Calculated properties

| formula | system | theory | a_iso(¹⁴N) [MHz] | ¹⁴N dipolar HFCC A_dip (A∥ = A_iso + 2A_dip) [MHz] | ¹⁴N nuclear quadrupole coupling constant [MHz] | EFG asymmetry parameter η | Voronoi atomic spin population ρ [electrons] | s contribution to the site's PAW-sphere spin magnetisation [electrons] |
|---|---|---|---|---|---|---|---|---|
| beta-silicon nitride | Ta at the Si position (TaSi), charge 0, spin 1/2, about Cs symmetry, nucleus: N with 3 Si at 1.74 to 1.76 Å, 3.16 Å from the atom with the most spin | HSE06 | 9.71 | 0.84 | -2.26 | 0.26 | 0.028 | 0.003 |